Simulation summary

[optB88-vdW] ordered CaAuGa1.5Al0.5 (Cm), +2.4% axial strain in the [100] direction: DOS near E_F (about ±0.2 eV) = 0.298 states/eV per atom
[rVV10] Ni4Au3In3 (P2/m): DOS near E_F (about ±0.2 eV) = 0.543 states/eV per atom
[OFR2] MgVCo4Ga2 (P4/mmm): reflectivity at 589 nm = 57.98 %, index of refraction at 589 nm = 4.300, Im(ñ) at 589 nm = 3.584, index of refraction at 193 nm = 1.666, Im(ñ) at 193 nm = 1.958
[DFT-PBEsol] HfPtGe (P63mc): lowest optical phonon frequency at Γ (imaginary shown as negative) = 73.03 cm-1
[MACE-MPA-0 (machine-learned potential)] IrPd5Ni6 (Pmm2): incompressibility = 182 GPa
[DFT-PBEsol] Cs2Na2HfTe4 (C222): calculated direct band gap = 1.964 eV
[DFT-PBEsol] RbInBiH (P3m1): incompressibility = 20 GPa
[DFT-HSE06] HfTe2 (hafnium ditelluride) (I-42d), lattice fixed to that of GeTe2: calculated electronic band gap = 0.94 eV
[HSE06+D3(BJ)] C20H12F2N4O4 (C2/c) (remark: doubtful): orientationally averaged effective hole mass (harmonic average) = 6.782 mₑ
[r2SCAN0] MgGa2HfO6 (R3): calculated electronic band gap = 6.63 eV
[DFT-r2SCAN] EuCuBi (P63/mmc): mean atomic volume = 26.1 Å3/atom
[mBEEF] TiZr3SiGe (P-6m2): DOS near E_F (about ±0.2 eV) = 0.287 states/eV per atom
[PET-OMat-S (machine-learned potential)] Ru5Au (P4/mmm): lowest optical phonon frequency at Γ (imaginary shown as negative) = 75.99 cm-1
[DFT-r2SCAN] Au6Si (R-3m): density ρ = 16.54 g/cm³, mean distance to the closest neighbouring atom = 2.711 Å, a = 4.645 Å, unit-cell parameter c = 19.51 Å, mean first-shell distance ⟨R⟩ for the Au site = 2.970 Å
[DFT-r2SCAN] ordered InP0.25Sb0.75 (I-42m): incompressibility = 49 GPa
[MACE-MPA-0 (machine-learned potential)] Y4Co2Sn5 (C2/m): mean atomic volume = 23.5 Å3/atom
[DFT-PBEsol] Sr2PbTiO6 (P4mm): ΔH_f = -2.47 eV per atom
[BEEF-vdW] Sc3Ag2In (P4/mmm): incompressibility = 71 GPa
[HSE06+D3] Zn3SiSe2F6 (P-3m1): density ρ = 4.041 g/cm³, mean distance to the closest neighbouring atom = 1.950 Å, a = 7.246 Å, unit-cell parameter c = 4.483 Å, average of the 3 shortest interatomic distances from the Se site = 2.304 Å
[DFT-r2SCAN] Fe3Pd3Mn2 (Pmmm), +0.8% (001) biaxial strain (remark: not the ground state): mean atomic volume = 14.2 Å3/atom
[DFT-r2SCAN] Pb2ScBiO6 (R-3), -0.75% axial strain in the [0001] direction: energy relative to the unstrained structure = 0.276 meV/atom, uniaxial stress σ (positive in tension) = -1.129 GPa
[WC] Sr2Pd3ZnGe4 (P-4m2), +1% uniaxial strain along [001], other dimensions held: DOS near E_F (about ±0.2 eV) = 0.459 states/eV per atom
[DFT-PBEsol] W3FeCo4 (I4/mmm): polycrystalline longitudinal sound velocity = 5.725 km/s, S-wave velocity of the polycrystalline material = 3.086 km/s, Debye temperature (elastic) = 446.8 K
[DFT-HSE06] NiAg5In4 (C2/m), +1.2% (001) biaxial strain: mean atomic volume = 21.1 Å3/atom